First-principles data

amorphous InGaO_x (In/Ga = 1/2), Ga atom (bonded to 5 O; 2.93 Å from the defect) at interstitial H (charge -1; as a hydroxyl; nearest metals Ga at 2.5 Å, In at 2.6 Å, Ga at 2.6 Å, In at 2.8 Å and Ga at 2.9 Å) by HSE06 on r²SCAN geometries (remark: such values missed their lab check; a learned potential made the glass; metals trap two of the electrons, and in HSE06 such forms are almost never as stable as charge +1; includes a lasting rearrangement of the glass) -> quadrupole coupling C_Q of ⁷¹Ga 20.2 MHz
gaseous MoCp(NO), name: (cyclopentadienyl)(nitrosyl)molybdenum by binary-encounter-Bethe (BEB) theory on Hartree-Fock orbitals with an ωB97M-V threshold (remark: not checked against measurements; its ionization threshold is unsure; Hartree-Fock's electronic state may differ from DFT's; a ground state's spin is unsure; spin-contaminated) -> electron-impact ionization rate coefficient (Maxwellian electrons, kT = 2 eV) 9.6e-16 m³/s, electron-impact ionization rate coefficient (Maxwellian electrons, kT = 3 eV) 5.4e-15 m³/s, electron-impact ionization rate coefficient (Maxwellian electrons, kT = 5 eV) 2.8e-14 m³/s, electron-impact ionization rate coefficient (Maxwellian electrons, kT = 10 eV) 1.3e-13 m³/s
Al3Nb (space group No. 139), random distribution of Al on the Nb sublattice, tetragonal D022, Nb-site defect fraction 25%, equivalent to 6.2 in every 100 lattice sites, static atoms, orientationally averaged by r²SCAN + Kubo-Greenwood on PBEsol geometries (remark: not checked against measurements; may be somewhat high, as the method gives the perfect crystal a resistivity too; the host has few or slow carriers, so it may be off severalfold) -> residual resistivity 232 μΩ cm, residual resistivity per defect concentration 37 μΩ cm per % of sites
amorphous In-Ga oxide (In:Ga = 1:1), O atom (of a hydroxyl; neighbours Ga at 2.13 Å (which has 5 O), In at 2.24 Å (5 O), In at 2.36 Å (6 O), In at 2.57 Å (6 O); H at 1.011 Å; 1.01 Å from the defect) at interstitial H (charge -1; as a hydroxyl; nearest metals Ga at 2.5 Å, In at 2.6 Å, In at 2.8 Å, In at 2.9 Å and In at 3.0 Å) by r²SCAN ΔSCF (remark: a learned potential made the glass; metals trap two of the electrons, and in HSE06 such forms are almost never as stable as charge +1; includes a lasting rearrangement of the glass; without the cell's charged background, about 0.2 eV higher per unit of positive charge) -> core-level O 1s binding-energy shift (relative to its element's mean in the defect-free film) 0.65 eV
Si(111), with one Cl on each top Si atom, after adsorbing 5.2 Cl per nm², 1.15 nm² cell by rev-vdW-DF2//r²SCAN+rVV10 (remark: a rebuilt layer, which a real surface needn't reach; r2SCAN+rVV10 missed its lab check on level shifts) -> shift of the vacuum level from the unmodified surface (against the potential deep in the slab) 0.08 eV
β-Si3N4, N_i defect, charge -2, spin 1/2, about C1 symmetry, nucleus: N with 3 Si at 1.69 to 1.74 Å, 4.23 Å from the atom with the most spin by HSE06 (remark: this charge is never the stable one) -> principal ¹⁴N hyperfine value (smallest in size) 1.80 MHz, principal ¹⁴N hyperfine value (middle in size) 1.92 MHz, principal ¹⁴N hyperfine value (largest in size) 4.99 MHz, core-polarization part of the isotropic ¹⁴N hyperfine coupling -0.92 MHz
gas-phase dissociative ionization e⁻ + SnCp(OH) → SnCp + OH⁺ + 2 e⁻ by ωB97M-V//ωB97X-D3(BJ) (remark: not checked against measurements) -> thermochemical threshold energy at 0 K 17.00 eV
CaAuGa (space group Pnma), r2SCAN structure, axes b < a < c by r²SCAN+SOC -> mean Fermi velocity 5.63 ×10⁵ m/s
tetragonal PbTiO3 (space group P4mm), Zn on Ti's site by r²SCAN -> unpaired electrons (charge -1) 1, unpaired electrons (charge -2) 0.0
gaseous CFBr, name: bromofluoromethylene by ωB97M-V//ωB97X-D3(BJ) -> Br 4p share of the orbital emptied by vertical ionization 33 %, C 2p share of the orbital emptied by vertical ionization 31 %, C 2s share of the orbital emptied by vertical ionization 23 %, F 2p share of the orbital emptied by vertical ionization 9 %, root-mean-square radius of the orbital emptied by vertical ionization 1.6 Å
gas-phase reaction AsMe2(SH) → AsMe2 + SH by a collision-limit estimate on CCSD(T)//PBE0-D3(BJ) (remark: not checked against measurements) -> log10 of an upper bound on the high-pressure rate constant in s⁻¹ (200 °C) -11.7, log10 of an upper bound on the high-pressure rate constant in s⁻¹ (300 °C) -6.6, log10 of an upper bound on the high-pressure rate constant in s⁻¹ (400 °C) -3.1
amorphous InGaO_x (In/Ga = 3/1), O atom (bonded to 4 In; to 3 In without the defect; 3.33 Å from the defect) at an O vacancy (charge +2; the missing O was bonded to 3 In and 1 Ga; nearest metals In at 2.4 Å, In at 2.4 Å, In at 2.7 Å, Ga at 3.0 Å and Ga at 3.5 Å) by LAK on r²SCAN geometries (remark: such values missed their lab check; a learned potential made the glass; includes a lasting rearrangement of the glass; the sign means little, as η is near 1) -> quadrupole coupling C_Q of ¹⁷O -2.65 MHz
gaseous AsH(OMe)⁻, singlet, anion of: hydrido(methoxo)arsenic by ωB97X-D3(BJ) -> Hirshfeld charge on the As atom -0.49 e, Hirshfeld charge on the lone H on the central As -0.11 e, Hirshfeld charge on the methoxo ligand -0.41 e
AsH3 adsorbed on TiN(111), with a full layer of O in the places of the next N, and H on one O in three, coverage 1.08 per nm², intact by vdW-DF2 (remark: not checked against measurements; an idealized termination) -> adsorption energy (negative if bound) -0.31 eV
Ru monomer on Co(0001) with a quarter of the first-layer atoms replaced by Ag by RPBE (remark: not checked against measurements; the added element's arrangement is assumed) -> hopping diffusion barrier in the easiest direction 1.177 eV, barrier for exchange with a surface atom 1.214 eV
gas-phase ligand exchange CoCp2 + AlCl3 → CoCpCl + AlCpCl2 by collision-limit rate theory on PW6B95-D3(BJ)//ωB97X-D3(BJ) (remark: not checked against measurements; no saddle was found, and the real rate may be far lower; needs a change of spin, so may be far slower) -> log10 of an upper bound on the rate constant in cm³ molecule⁻¹ s⁻¹ (100 °C, quartet path, high-pressure limit) -14.0, log10 of an upper bound on the rate constant in cm³ molecule⁻¹ s⁻¹ (200 °C, quartet path, high-pressure limit) -12.6, log10 of an upper bound on the rate constant in cm³ molecule⁻¹ s⁻¹ (300 °C, quartet path, high-pressure limit) -11.7, log10 of an upper bound on the rate constant in cm³ molecule⁻¹ s⁻¹ (400 °C, quartet path, high-pressure limit) -11.1